antifluorite Li2S (Fm-3m) was studied in vdW-DF3-opt2, where its ΔE_f equals -1.43 eV/atom. When Li2S (Fm-3m) is measured, the formation enthalpy is -106.9 kcal/mol (298 K).
Within PET-MAD, by classical dynamics at 300 K, Ca4Pd7Ge6 (No. 229) (temperature: 1200) is found to have an α_L(300 K) from MD with a universal MLIP of 27.3 ppm/K.